Simulation summary

Task: estimate the PBEsol ΔSCF on r2SCAN+rVV10 geometries result for a surface Al atom (bonded to F and 3 O, and to 2 F of the adsorbate; 3.4 Å below the adsorbate-free surface's top heavy atom) beside intact adsorbed WF6 on amorphous Al₂O₃ with 7.2 F atoms/nm² (coverage 0.90 × 10¹⁴ cm⁻²) (remark: its lab check passed, but had no case like this; one small patch, and a learned potential made the glass; the surface is metastable, as it has a lower form; a bond of the surface opens).
Answer: Al 2p3/2 binding energy shift relative to the substrate peak 0.27 eV

Task: estimate the LAK on r2SCAN geometries result for an O atom (bonded to 3 In and 1 Zn; 3.66 Å from the defect) at an O vacancy (charge 0; the missing O was bonded to 1 In and 3 Zn; nearest metals In at 1.5 Å, Zn at 2.0 Å, Zn at 2.1 Å, Zn at 2.2 Å and Ga at 3.9 Å) in amorphous InGaZnO4 (remark: such values missed their lab check; a learned potential made the glass).
Answer: ¹⁷O quadrupolar coupling constant C_Q 2.38 MHz